Computed values

crystal & symmetry & system & functional & result & lab value \\
\hline
orthorhombic indium monosulfide & Pnnm & +2.25% shear strain between [010] and [100] & r2SCAN meta-GGA & strong-absorption onset (α = 10 μm⁻¹) 2.300 eV; reflectance (589 nm) 30.63 %; RI at 589 nm 3.478; imaginary refractive index (589 nm) 0.044; RI at 193 nm 1.761; imaginary refractive index (193 nm) 1.882 & - \\
triclinic sulfur & P-1 & at 1 GPa & rev-vdW-DF2 & strong-absorption onset (α = 10 μm⁻¹) 2.441 eV; reflectance (589 nm) 26.64 %; RI at 589 nm 3.131; imaginary refractive index (589 nm) 0.072; RI at 193 nm 2.000; imaginary refractive index (193 nm) 0.926 & S (α, orthorhombic, Fddd) at ambient pressure: refractive index 2.0377 (at 589 nm, orthorhombic) \\
monoclinic gold(III) chloride & P21/c & +2.25% biaxial strain in the (001) plane & rMS-RPBEl & strong-absorption onset (α = 10 μm⁻¹) 2.001 eV; reflectance (589 nm) 26.06 %; RI at 589 nm 2.877; imaginary refractive index (589 nm) 0.730; RI at 193 nm 1.607; imaginary refractive index (193 nm) 0.452 & - \\
rhombohedral gold rhodium oxide (AuRhO2) & R-3m & +5.4% shear strain between [1-100] and [0001] & r2SCAN meta-GGA & strong-absorption onset (α = 10 μm⁻¹) 1.537 eV; reflectance (589 nm) 41.43 %; RI at 589 nm 3.584; imaginary refractive index (589 nm) 1.861; RI at 193 nm 1.837 & - \\
orthorhombic MgAg2GeSe4 & Fmm2 & - & r2SCAN+rVV10 & strong-absorption onset (α = 10 μm⁻¹) 1.933 eV; reflectance (589 nm) 24.14 %; RI at 589 nm 2.827; imaginary refractive index (589 nm) 0.510; RI at 193 nm 2.145; imaginary refractive index (193 nm) 1.896 & - \\
rhombohedral sodium lithium gold carbide (Na2LiAu3C6) & R32 & - & BEEF-vdW & strong-absorption onset (α = 10 μm⁻¹) 2.672 eV; reflectance (589 nm) 17.06 %; RI at 589 nm 2.407; imaginary refractive index (589 nm) 0.001; RI at 193 nm 1.382; imaginary refractive index (193 nm) 0.609 & - \\
rhombohedral CuSiSbS & R3m & - & r2SCAN meta-GGA & strong-absorption onset (α = 10 μm⁻¹) 1.805 eV; reflectance (589 nm) 36.14 %; RI at 589 nm 3.845; imaginary refractive index (589 nm) 0.782; RI at 193 nm 1.774; imaginary refractive index (193 nm) 2.234 & - \\
monoclinic Sc2In2N3F3 & C2 & - & r2SCAN meta-GGA & strong-absorption onset (α = 10 μm⁻¹) 3.138 eV; reflectance (589 nm) 18.03 %; RI at 589 nm 2.476; imaginary refractive index (589 nm) 0.000; RI at 193 nm 1.835; imaginary refractive index (193 nm) 1.292 & - \\
scheelite calcium tungstate & - & - & DFT (PBEsol) & strong-absorption onset (α = 10 μm⁻¹) 4.429 eV; reflectance (589 nm) 15.07 %; RI at 589 nm 2.269; imaginary refractive index (589 nm) 0.000; RI at 193 nm 2.227 & refractive index 1.92 (scheelite, at 589 nm, mean index) \\
monoclinic strontium calcium magnesium selenide (SrCa4MgSe6) & C2/m & - & DFT (PBEsol) & strong-absorption onset (α = 10 μm⁻¹) 3.017 eV; reflectance (589 nm) 22.34 %; RI at 589 nm 2.793; imaginary refractive index (589 nm) 0.000; RI at 193 nm 2.007; imaginary refractive index (193 nm) 2.066 & - \\
Hf2N2Se & Immm & - & HSE12 & strong-absorption onset (α = 10 μm⁻¹) 4.224 eV; reflectance (589 nm) 21.52 %; RI at 589 nm 2.731; imaginary refractive index (589 nm) 0.000; RI at 193 nm 1.875; imaginary refractive index (193 nm) 1.849 & - \\
monoclinic Mg2Zn5S5Se2 & Cm & - & r2SCAN meta-GGA & strong-absorption onset (α = 10 μm⁻¹) 3.937 eV; reflectance (589 nm) 17.67 %; RI at 589 nm 2.450; imaginary refractive index (589 nm) 0.000; RI at 193 nm 2.572; imaginary refractive index (193 nm) 2.054 & - \\
rhombohedral rubidium potassium copper antimonide (Rb2KCu3Sb2) & R-3m & - & r2SCAN meta-GGA & strong-absorption onset (α = 10 μm⁻¹) 1.974 eV; reflectance (589 nm) 35.74 %; RI at 589 nm 3.769; imaginary refractive index (589 nm) 0.846; RI at 193 nm 1.107; imaginary refractive index (193 nm) 1.489 & - \\
rhombohedral GeCl3 & R-3 & - & PBEsol0 & strong-absorption onset (α = 10 μm⁻¹) 5.569 eV; imaginary refractive index (589 nm) 0.000 & - \\
monoclinic barium indate & P21/c & - & r2SCAN meta-GGA & strong-absorption onset (α = 10 μm⁻¹) 3.437 eV; reflectance (589 nm) 9.835 %; RI at 589 nm 1.914; imaginary refractive index (589 nm) 0.000; RI at 193 nm 1.955; imaginary refractive index (193 nm) 0.664 & - \\
tetragonal Sr2ZrO2S2 & I4/mmm & - & CAM-B3LYP & strong-absorption onset (α = 10 μm⁻¹) 6.536 eV; reflectance (589 nm) 10.70 %; RI at 589 nm 1.972; imaginary refractive index (589 nm) 0.000; RI at 193 nm 2.554; imaginary refractive index (193 nm) 0.057 & - \\
trigonal HgBe7S5Se3 & P3m1 & - & r2SCAN+rVV10 & strong-absorption onset (α = 10 μm⁻¹) 4.160 eV; reflectance (589 nm) 18.87 %; RI at 589 nm 2.535; imaginary refractive index (589 nm) 0.040; RI at 193 nm 3.601; imaginary refractive index (193 nm) 1.348 & - \\
monoclinic PbTiAs2O8 & C2/m & on the lattice of BaTiAs2O8 & DD-PBE0 & strong-absorption onset (α = 10 μm⁻¹) 5.371 eV; reflectance (589 nm) 9.879 %; RI at 589 nm 1.917; imaginary refractive index (589 nm) 0.000; RI at 193 nm 2.206; imaginary refractive index (193 nm) 0.834 & - \\
monoclinic sodium chromium hydride (Na3CrH6) & C2/m & - & r2SCAN meta-GGA & strong-absorption onset (α = 10 μm⁻¹) 4.286 eV; reflectance (589 nm) 9.732 %; RI at 589 nm 1.907; imaginary refractive index (589 nm) 0.000; RI at 193 nm 1.689; imaginary refractive index (193 nm) 0.955 & - \\
HgCN2 & P21/c & -1.5% biaxial strain in the (001) plane, other dimensions held & rev-vdW-DF2 & strong-absorption onset (α = 10 μm⁻¹) 2.834 eV; reflectance (589 nm) 20.30 %; RI at 589 nm 2.640; imaginary refractive index (589 nm) 0.023; RI at 193 nm 2.065; imaginary refractive index (193 nm) 1.268 & - \\
tetragonal barium zirconate & I4/mcm & +6.75% shear strain between [100] and [001] & GW (G0W0 from r2SCAN) & strong-absorption onset (α = 10 μm⁻¹) 5.482 eV; reflectance (589 nm) 13.16 %; RI at 589 nm 2.139; imaginary refractive index (589 nm) 0.000; RI at 193 nm 2.777; imaginary refractive index (193 nm) 0.557 & - \\
cubic SrTiO3 & Pm-3m & - & OFR2 & strong-absorption onset (α = 10 μm⁻¹) 2.755 eV; reflectance (589 nm) 21.87 %; RI at 589 nm 2.757; imaginary refractive index (589 nm) 0.000; RI at 193 nm 1.818; imaginary refractive index (193 nm) 0.747 & refractive index 2.49 \\
SrO & P63/mmc & - & SCAN & strong-absorption onset (α = 10 μm⁻¹) 4.233 eV; reflectance (589 nm) 10.84 %; RI at 589 nm 1.982; imaginary refractive index (589 nm) 0.000; RI at 193 nm 1.765; imaginary refractive index (193 nm) 0.928 & SrO (rock-salt, Fm-3m): refractive index 1.856 (at 656 nm) \\
Ba2CdSeO6 & Fm-3m & on the lattice of Ba2MgSeO6 & GW (G0W0 from r2SCAN) & strong-absorption onset (α = 10 μm⁻¹) 5.268 eV; reflectance (589 nm) 12.00 %; RI at 589 nm 2.060; imaginary refractive index (589 nm) 0.000; RI at 193 nm 2.182; imaginary refractive index (193 nm) 0.136 & - \\